Calculations on the reaction NH2* + H2S → SH* + NH3 (surface group's replacement) on amorphous Si2N2O with 1.7 NH2, 3.4 OH and 3.4 NH per nm² (1.18 nm² cell) with r2SCAN+rVV10 (remark: one patch of a glass that a learned potential made) yield a net charge on the reacting N atom from Hirshfeld population analysis of the transition state of -0.12 e, a net charge on the reacting S atom from Hirshfeld population analysis of the transition state of -0.28 e and a net charge on the reacting H atom from Hirshfeld population analysis of the transition state of 0.12 e.